According to r²SCAN, MnFe<sub>5</sub> [Cmmm] has a calculated band gap of 0.00 eV.
According to HSE, CsICl2 [R-3m] has a calculated band gap of 3.20 eV.
At the r2SCAN+rVV10 level, Ag7Sn [P-6m2] shows a calculated band gap of 0.00 eV.
At the DD-RSH-CAM with spin-orbit coupling level, CuAu-ordered GaAlN<sub>2</sub> [P-4m2] shows a calculated band gap of 4.80 eV.